CHOH adsorbed on Si-terminated ZrSi2(021) (axes c < a < b); r²SCAN+rVV10//rev-vdW-DF2 (remark: the same calculation in rev-vdW-DF2 missed its lab check); formation energy (against CH4(g), H2O(g) and H2(g)): 1.40 eV
interstitial F in a non-crystalline In-Ga-Zn mixed oxide (In:Ga:Zn = 1:1:2 by moles of metal), fluoride site at q = -1, bond lengths F–Zn 1.98 and 2.04 Å, F–In 2.46 Å, EF at the CBM, relative to ½F2; DD-PBE0 (remark: a learned potential made the glass; not checked against measurements; one site in one model); formation energy (charge -1): -3.98 eV
CH3CHCH adsorbed at the (011) face of IrSi with Si termination (axis convention b < a < c); r²SCAN+rVV10//rev-vdW-DF2 (remark: the same calculation in rev-vdW-DF2 missed its lab check); formation energy (against CH4(g) and H2(g)): 2.30 eV
C2H5 adsorbed on Rh(211); optB88-vdW//rev-vdW-DF2 (remark: the same calculation in rev-vdW-DF2 missed its lab check); formation energy (against CH4(g) and H2(g)): 0.60 eV
interstitial molecular N2 in low-density amorphous InGaZnO4 (ρ = 5.53 g/cm³), vs. gas-phase N2, Fermi level set to the CB edge, site by a void, relaxed structure for q = 0: N2 molecule, zero metal coordination on each N; HSE (remark: a learned potential made the glass; not checked against measurements; without dispersion; one site in one model); formation energy (charge 0): 0.81 eV
interstitial F in amorphous Ga-Zn oxide (Ga:Zn = 1:2), at a site where it rests at charge -1 as a fluoride ion, with F bonded to Zn at 2.04 Å, Zn at 2.07 Å, Zn at 2.23 Å, Fermi level at the conduction band minimum, against ½F2; r²SCAN (remark: a learned potential made the glass; not checked against measurements; one site in one model); formation energy (charge -1): -3.52 eV
amorphous gallium zinc oxide (Ga:Zn = 5:1 in atomic ratio) with interstitial hydrogen, mean over sites, EF = Ec, versus ½H2; HSE06 (relaxed in HSE06) (remark: a learned potential made the glass; not checked against measurements); formation energy (charge +1): 0.07 eV; formation energy (charge -1, counting only the hydride at -1): 0.55 eV
cyclo-C(CHC)CH(O)CHCCHCH adsorbed on Ru(10-11); optB88-vdW//rev-vdW-DF2 (remark: the same calculation in rev-vdW-DF2 missed its lab check); formation energy (against CH4(g), H2O(g) and H2(g)): 7.04 eV
AlH2(N(CH3)3) adsorbed on Ir(111); rev-vdW-DF2 (remark: this method missed its lab check); formation energy (against Al(s), CH4(g), NH3(g) and H2(g)): -1.46 eV
CCHCHCHCO adsorbed on Ni(111); RPBE//rev-vdW-DF2 (remark: the same calculation in rev-vdW-DF2 missed its lab check); formation energy (against CH4(g), H2O(g) and H2(g)): 7.89 eV
CH2CH adsorbed on the Si-terminated NiSi2(111) surface; rev-vdW-DF2 (remark: this method missed its lab check); formation energy (against CH4(g) and H2(g)): 1.94 eV
SiBrCl on Si-terminated TiSi(210) (b < c < a setting); RPBE//rev-vdW-DF2 (remark: the same calculation in rev-vdW-DF2 missed its lab check); formation energy (against HCl(g), SiH4(g), HBr(g) and H2(g)): -1.66 eV
SiC(ads) on Si-terminated TiSi2(111), C54 phase; rev-vdW-DF2 (remark: this method missed its lab check); formation energy (against CH4(g), SiH4(g) and H2(g)): 0.97 eV
Rh(C2H4) adsorbed on Al/Rh-terminated RhAl(110); RPBE//rev-vdW-DF2 (remark: the same calculation in rev-vdW-DF2 missed its lab check); formation energy (against Rh(s), CH4(g) and H2(g)): 2.33 eV
near-interface oxygen vacancy in a-HfO2/a-InGa3Zn2O8, distance to interface 2 = 6.3 Å, in a-InGa3Zn2O8, neighbors 3 × Ga, 1 × Zn, EF − E_VBM(a-InGa3Zn2O8) = 0, μ from the O2 molecule; HSE (remark: one site in one model; not checked against measurements); formation energy (charge +1): 2.05 eV; formation energy (charge 0): 3.77 eV
CH3CH2CH2C adsorbed on the Al-terminated Al3Ti(110) surface; rev-vdW-DF2 (remark: this method missed its lab check); formation energy (against CH4(g) and H2(g)): 3.01 eV
hole-induced peroxide defect (self-trapped holes, net charge +2) in amorphous In-Ga-Zn oxide of atomic ratio In:Ga:Zn = 3:2:1, on atoms within a few Å of an O site at the VBM, initially bonded to Zn (1.90 Å), In (2.08 Å) and In (2.10 Å), EF at the CBM, relative to the pristine film; r²SCAN (remark: a learned potential made the glass; not checked against measurements, and a related check on crystals missed; one site in one model); formation energy (charge +2): 2.39 eV
TiNF2 on N/Ti-terminated TiN(100); optB88-vdW//rev-vdW-DF2 (remark: the same calculation in rev-vdW-DF2 missed its lab check); formation energy (against Ti(s), HF(g), NH3(g) and H2(g)): -4.81 eV
Ir(Me-amd) adsorbed on Al/Ir-terminated IrAl(110), Me-amd: N,N'-dimethylacetamidinate; rev-vdW-DF2 (remark: this method missed its lab check); formation energy (against Ir(s), CH4(g), NH3(g) and H2(g)): 4.61 eV
CH2NCH2CH2N on Al/Ni-terminated NiAl(110); RPBE//rev-vdW-DF2 (remark: the same calculation in rev-vdW-DF2 missed its lab check); formation energy (against CH4(g), NH3(g) and H2(g)): 5.21 eV
V_O near the interface of orthorhombic Hf0.5Zr0.5O2 with its (100) face on amorphous SiO2, 3.0 Å into the orthorhombic Hf0.5Zr0.5O2 from interface 1, at a site bonded to 2 Hf + 2 Zr, Fermi level at the VBM of orthorhombic Hf0.5Zr0.5O2, against O2 molecules; HSE (remark: one site in one model; a nearby site is lower; a lower state of another sort isn't counted; not checked against measurements); formation energy (charge +2): -1.93 eV
near-interface oxygen vacancy in a-Al2O3/a-SiO2, depth 5.4 Å from interface 2 into amorphous Al2O3, site bonded to 2 Al, EF at VBM(a-Al2O3), relative to gas-phase O2 molecules; r²SCAN (remark: one site in one model; not checked against measurements); formation energy (charge +1): 3.25 eV; formation energy (charge 0): 6.00 eV
CCCHCO adsorbed on the Si-terminated CoSi2(111) surface; RPBE//rev-vdW-DF2 (remark: the same calculation in rev-vdW-DF2 missed its lab check); formation energy (against CH4(g), H2O(g) and H2(g)): 7.92 eV
Cl-for-O substitution in amorphous Ga-Zn oxide with 1 Ga to every 1 Zn, on a threefold O site with Ga (1.84, 1.86 Å) and Zn (1.94 Å) neighbors in the defect-free host, Fermi energy at the conduction band edge, with respect to ½Cl2 and ½O2; HISS (remark: a learned potential made the glass; not checked against measurements; one site in one model); formation energy (charge +1): 2.95 eV